First-principles data

K2NaScF6 in I4/m, no. 87 by HSE12s → theoretical band gap 9.7 eV
CaNi2In2 in C2/m, no. 12, (010) surface, thickness t = 8.0 Å by rev-vdW-DF2 → density of states within about 0.2 eV of the Fermi level 0.699 states/eV per atom
Sr2Mg2SiGe in P4mm, no. 99 by HSE06 hybrid DFT → density of states within about 0.4 eV of the Fermi level 0.058 states/eV per atom
AgGa6Sn in P4/mmm, neutral Sn vacancy, 32-atom cell, from the pure elements by r²SCAN+rVV10 → formation energy 0.0 eV
Ba3PbV2O8 in Amm2, no. 38 by HSE06 hybrid DFT → magnetic moment 0.1 μB per atom
Cr4TiSe8 in P-3m1, no. 164, Bi-for-Se substitution (4-fold site), 1 in every 16 substituted by rMS-RPBEl → density of states within about 0.4 eV of the Fermi level 0.326 states/eV per atom, spin polarisation near the Fermi level 24.54 %, net spin moment of the cell 23.13 μB, largest spin moment on one atom 3.055 μB
Sr2LaNbN4 in Pmn21, neutral N vacancy (site 1 of 3), 32-atom cell by DFT (PBEsol) → theoretical widest gap near the Fermi level 0.786 eV, theoretical gap between filled and empty levels 0.000 eV
Cu5S4 in I-42m, no. 121, neutral Cu vacancy defect (site 2 of 3), Cu-rich environment, 36 atoms per supercell by PET-OMAD-S (machine-learned potential) → formation energy 1.3 eV